Computed values

r2SCAN run on Al3Sc (scandium trialuminide) (Pm-3m), point defect Br_i, most stable site, Br takes a site of Al and pushes that atom out, Br next to 9 Al and 4 Sc, host Al displaced off the lattice sites finished: Bader charge on Br = -1.09 e, Bader atomic volume of bromine = 23.7 Å^3